- CaMg2N2 (P-3m1): diffusion Monte Carlo on cohesion (with LDA's fixed nodes, against r2SCAN) correction by diffusion Monte Carlo to the cohesive energy -0.11 eV per atom
- β-Mg$_2$SiO$_4$: diffusion Monte Carlo on cohesion (with LDA's fixed nodes, against r2SCAN) correction by diffusion Monte Carlo to the cohesive energy -0.03 eV per atom
- cubic SrF2 (Fm-3m): diffusion Monte Carlo on cohesion (with LDA's fixed nodes, against r2SCAN) correction by diffusion Monte Carlo to the cohesive energy 0.01 eV per atom
- Ca2NCl (R-3m): diffusion Monte Carlo on cohesion (with LDA's fixed nodes, against r2SCAN+rVV10) correction by diffusion Monte Carlo to the cohesive energy -0.28 eV per atom
- monoclinic Na$_3$AlTe$_3$ (P2$_1$/c): diffusion Monte Carlo on cohesion (with LDA's fixed nodes, against r2SCAN+rVV10) correction by diffusion Monte Carlo to the cohesive energy -0.03 eV per atom
- tetragonal Ba$_8$As$_5$H (I$\bar{4}$): diffusion Monte Carlo on cohesion (with LDA's fixed nodes, against r2SCAN) correction by diffusion Monte Carlo to the cohesive energy -0.15 eV per atom
- tetragonal BaTe$_3$ (P$\bar{4}$2$_1$m): diffusion Monte Carlo on cohesion (with LDA's fixed nodes, against r2SCAN+rVV10) correction by diffusion Monte Carlo to the cohesive energy -0.10 eV per atom
- NaBC (P63/mmc): diffusion Monte Carlo on cohesion (with LDA's fixed nodes, against r2SCAN) correction by diffusion Monte Carlo to the cohesive energy -0.10 eV per atom
- Ba(SH)2 (P-3m1): diffusion Monte Carlo on cohesion (with LDA's fixed nodes, against r2SCAN+rVV10) correction by diffusion Monte Carlo to the cohesive energy -0.11 eV per atom
- CaB2C2 (I4/mcm): diffusion Monte Carlo on cohesion (with LDA's fixed nodes, against r2SCAN+rVV10) correction by diffusion Monte Carlo to the cohesive energy -0.25 eV per atom
- rhombohedral Sc$_6$TeO$_{12}$ (R$\bar{3}$): diffusion Monte Carlo on cohesion (with LDA's fixed nodes, against r2SCAN) correction by diffusion Monte Carlo to the cohesive energy -0.16 eV per atom
- monoclinic Na$_2$CN$_2$ (C2/m): diffusion Monte Carlo on cohesion (with LDA's fixed nodes, against r2SCAN) correction by diffusion Monte Carlo to the cohesive energy -0.01 eV per atom